DFT results

Compound & Space group & Case & Functional & Remark & Result \\
\hline
Hf2CAs & P63/mmc & fixed Hf2CSb cell & PBEsol & - & density of states within about 0.2 eV of the Fermi level 0.525 states/eV per atom; shear modulus (Hill average) 56.46 GPa; Young's modulus (Hill average) 144.1 GPa; elastic constant C11 177.0 GPa; elastic constant C12 84.73 GPa; elastic constant C13 74.72 GPa \\
CoPt7 & I4/mmm & - & vdW-DF2 & - & density of states within about 0.2 eV of the Fermi level 1.384 states/eV per atom; spin polarisation near the Fermi level -22.17 %; largest spin moment on one atom 1.858 μB \\
Ti2NbCrC3 & Cm & fixed Ti2TaNbC3 cell & r2SCAN & - & density of states within about 0.2 eV of the Fermi level 0.387 states/eV per atom; spin polarisation near the Fermi level 10.79 %; largest spin moment on one atom 1.962 μB \\
L12 TiPd3 & - & uniaxial strain ε = -1.2% along [111] & LDA & - & density of states within about 0.2 eV of the Fermi level 0.545 states/eV per atom; mean Fermi velocity 2.150 10⁵ m/s; energy relative to the unstrained cell 2.150 meV/atom; uniaxial stress, positive in tension -4.109 GPa \\
YbScRh2Te2 & P-4m2 & -1% biaxial strain in the (001) plane & PBEsol & doubtful: two programs disagree under PBEsol & density of states within about 0.2 eV of the Fermi level 0.560 states/eV per atom; energy relative to the unstrained cell 2.643 meV/atom \\
Pt2Cu2Ga & R-3m & - & HSE06 & - & density of states within about 0.2 eV of the Fermi level 0.425 states/eV per atom \\
PtNiSi & P4/nmm & - & PBEsol & - & density of states within about 0.2 eV of the Fermi level 0.112 states/eV per atom; shear modulus (Hill average) 74.63 GPa; Young's modulus (Hill average) 202.5 GPa; elastic constant C11 299.9 GPa; elastic constant C12 203.2 GPa; elastic constant C13 180.6 GPa \\
HfCo2NiSi5 & P3m1 & +1.6% uniaxial strain along [0001] & HSE06 & - & density of states within about 0.2 eV of the Fermi level 0.258 states/eV per atom \\